| crystal | symmetry | theory | average volume of sulfur atoms by Bader partitioning [Å^3] | average volume of fluorine atoms by Bader partitioning [Å^3] |
|---|---|---|---|---|
| sulfur hexafluoride | C2/m | r²SCAN+rVV10 | 2.6 | 13.3 |